amorphous SiO2 with 4.1 F per nm², ligand transfer F* + SiHCl(CH3)2 → Cl* + SiHF(CH3)2, which hands Cl to a top Si atom (originally bonded to 3 O and 1 F), 1.45 nm² cell | r2SCAN+rVV10 (remark: not checked against measurements; one patch of a glass that a learned potential made) | adsorption energy before reaction (negative if bound): -0.47 eV | reaction energy from the separated reactants to the separated products: 0.18 eV | reaction energy from the separated reactants to the adsorbed products, before desorption: -0.18 eV | energy of the desorbed gaseous product relative to its adsorbed state: 0.36 eV